Simulation summary

[DFT-PBE] Ba2ZrPbO6 (space group P4/mmm) (remark: without LO-TO splitting): highest zone-center phonon = 653 cm-1